RhCo4Ti3 in R-3m was studied in DFT-r2SCAN, where its average DOS within approximately ±0.2 eV of the Fermi level equals 0.704 states/eV per atom, its arithmetic mean of the Voigt and Reuss shear moduli equals 61.72 GPa, its E_VRH equals 168.7 GPa, its elastic constant C11 equals 333.7 GPa, its elastic constant C12 equals 183.6 GPa and its elastic constant C13 equals 134.2 GPa.
L21 InNi2U ((001)-plane biaxial strain: +3.6%, cell clamped out of plane) was studied in DFT-HSE06 (remark: doubtful: the cells may be in different spin or electronic states, so their differences needn't come from the stated change), where its average DOS within approximately ±0.2 eV of the Fermi level equals 0.858 states/eV per atom, its mean carrier speed at the Fermi energy equals 2.917 10⁵ m/s, its energy relative to the unstrained structure equals -6.503 meV per atom and its mean in-plane stress σ_∥ (positive = tensile) equals 4.604 GPa.
Within r²SCAN+SOC, LiAg9 in Pmmm (lattice parameters set to Ag9Cu values) (remark: doubtful: the k-mesh, or the interpolation on it, may be too coarse) is found to have an average DOS within approximately ±0.2 eV of the Fermi level of 0.249 states/eV per atom.
Within r²SCAN+D3(BJ)-ATM, AuPd3Sc4 in Pm is found to have an average DOS within approximately ±0.2 eV of the Fermi level of 0.621 states/eV per atom.